According to r2SCAN+U, Na₃Cr₄F₁₂ [R3̄] has a density of 3.38 g/cm³ and an energy above competing phases of 41 meV/atom.
According to r2SCAN, LiMg₃Mn₂Te₆ [P4̄m2] has a density of 4.07 g/cm³, an energy above competing phases of 63 meV/atom, a cohesive energy of 3.05 eV/atom and a states at Fermi level of 0.23 per eV per atom.
At the rev-vdW-DF2 level, dysprosium triiodide (DyI₃) [P3̄1m] (remark: 4f levels left out) shows a calculated band gap of 2.61 eV.
At the r2SCAN level, KMg₂Fe₃S₇ [R3m] shows a net moment of 0.00 μB per atom.
At the r2SCAN level, Li2TiS2 [P-3m1] shows an energy of formation of -1.42 eV per atom.
According to PBE, Fe₃Sn [Pm3̄m] has a calculated band gap of 0.00 eV.
According to r2SCAN, Li₂PrPb₆ [F4̄3m] has a density of 9.09 g/cm³, an energy above competing phases of 123 meV/atom and a states at Fermi level of 0.41 per eV per atom.
According to r2SCAN, PbBiO2F [P21/m] has an energy above competing phases of 7 meV/atom.